DFT results

Compound & Space group & System & Method & 50% quantile of the κ$_{L}$-weighted phonon frequency distribution for a 100 nm grain size [1/cm] & 90% quantile of the κ$_{L}$-weighted phonon frequency distribution for a 100 nm grain size [1/cm] \\
\hline
TiMgSiO$_{5}$ & No. 9 & calculated at 300 K & r²SCAN & 103 & 339 \\